r2SCAN+rVV10 gives BrSeU in P-1 an electron DOS effective mass of 2.1 m_0, a Nc at 300 K of 7.5e+19 cm^-3, an energy difference from the first conduction band to the next with the same spin of 0.00 eV, an absolute energy difference between the majority- and minority-spin conduction band edges of 0.50 eV, a hole eff. mass of 7.8 m_0 and a hole density-of-states effective mass of 5.5 m_0.
DFT-r2SCAN predicts that Na4Tl3InO8 in R-3m has an electron DOS effective mass of 0.27 m_0, a Nc at 300 K of 3.6e+18 cm^-3, an energy distance from the lowest conduction band to the next of 2.65 eV, a hole eff. mass of 3.5 m_0, a hole density-of-states effective mass of 7.4 m_0 and an effective valence band density of states (300 K) of 5e+20 cm^-3.
r2SCAN+rVV10 predicts that KTlSiTe2S in C2/m has an electron DOS effective mass of 2.1 m_0, a Nc at 300 K of 7.6e+19 cm^-3, an energy distance from the lowest conduction band to the next of 0.30 eV, a hole eff. mass of 0.54 m_0, a hole density-of-states effective mass of 3.4 m_0 and an effective valence band density of states (300 K) of 1.6e+20 cm^-3.
DFT-r2SCAN gives N2O11Sr2Ti6 in Cm an electron DOS effective mass of 7.4 m_0, a Nc at 300 K of 5.1e+20 cm^-3, an energy distance from the lowest conduction band to the next of 0.12 eV, a hole eff. mass of 7.8 m_0, a hole density-of-states effective mass of 6.8 m_0 and an effective valence band density of states (300 K) of 4.4e+20 cm^-3.
r2SCAN+rVV10 gives Br8Hg2RbTc in P-1 an electron DOS effective mass of 6.5 m_0, a Nc at 300 K of 4.2e+20 cm^-3, an energy difference from the first conduction band to the next with the same spin of 0.24 eV, a hole eff. mass of 2.4 m_0, a hole density-of-states effective mass of 4.8 m_0 and an effective valence band density of states (300 K) of 2.6e+20 cm^-3.
r2SCAN+rVV10 predicts that CsAuS3 in C2/c has an electron DOS effective mass of 1.1 m_0, a Nc at 300 K of 3e+19 cm^-3, an energy distance from the lowest conduction band to the next of 0.09 eV, a hole eff. mass of 2.3 m_0, a hole density-of-states effective mass of 8.3 m_0 and an effective valence band density of states (300 K) of 6e+20 cm^-3.
r2SCAN+rVV10 gives C8H23AgN2O5 in P-1 an electron DOS effective mass of 3.4 m_0, a Nc at 300 K of 1.6e+20 cm^-3, an energy distance from the lowest conduction band to the next of 0.31 eV, a hole eff. mass of 16 m_0, a hole density-of-states effective mass of 11 m_0 and an effective valence band density of states (300 K) of 8.6e+20 cm^-3.
r2SCAN+U gives CoLiO7P2 in P21 an electron DOS effective mass of 10 m_0, a Nc at 300 K of 8.3e+20 cm^-3, an energy difference from the first conduction band to the next with the same spin of 0.20 eV, a hole eff. mass of 7.6 m_0, a hole density-of-states effective mass of 12 m_0 and an effective valence band density of states (300 K) of 1e+21 cm^-3.